DFT results

compound, symmetry, system, method, remark, result
BN, "F-43m, cubic", "Co replacing B, defect charge -1, spin moment 3 μ_B, concentration 1·10²⁰ cm⁻³, neglecting scattering by free electrons and holes", HSE06 (partly with r2SCAN force constants) + T-matrix and Boltzmann transport, the same calculation in r2SCAN missed its lab check on dopants that give free carriers; the defect's scattering is probably a little low; leaves out scattering by the defect's spin or reorientation, lattice thermal conductivity κ_L at 300 K for a boundary mean free path of 20 nm 57.1 W/mK; lattice thermal conductivity κ_L at 300 K for a boundary mean free path of 100 nm 138 W/mK; lattice thermal conductivity κ_L at 300 K for a boundary mean free path of 1000 nm 236 W/mK
beta-Ga2O3, -, "C replacing Ga, tetrahedral Ga site, +1 charge state, off-center C, free-carrier scattering neglected, defect concentration 1 × 10²⁰ cm⁻³, directionally averaged", r2SCAN + T-matrix and Boltzmann transport, this method missed its lab check on dopants that give free carriers, lattice thermal conductivity κ_L at 300 K in the mass-only approximation for defect scattering 17.9 W/mK